Computed values

Q: What does r²SCAN ΔSCF on r²SCAN+rVV10 geometries give for an I atom (in I3Si; bonded to Si; one of 2 alike) of reacted SiI4 (split into I3Si (on Hf and O) and I (on Hf)) on HfO2(-111) (monoclinic, hydroxylated, 2.3 terminal OH nm⁻² + 2.3 bridging OH nm⁻²) (0.76 nm⁻² coverage) (remark: its lab check passed, but had no case like this; other products may be lower)?
A: The I 3d5/2 binding energy (referenced to the vacuum level of the adsorbate-free surface, calibrated to one measured line) is 625.57 eV.

Q: What does PBEsol on HSE06 geometries give for the (S_O–Hf_Si) defect complex in quartz (SiO2) (No. 154) (charge -1, spin 1/2, about C1 symmetry, nucleus: Si with 3 O at 1.64 to 1.66 Å and 1 S at 2.06 Å, 3.03 Å from the atom with the most spin) (remark: this charge is never the stable one; the isotropic part lacks core polarization)?
A: The isotropic ²⁹Si hyperfine parameter A_iso is -56.1 MHz and the axial spin-dipolar term b of the ²⁹Si A-tensor (A∥ = a_iso + 2b) is -12.4 MHz.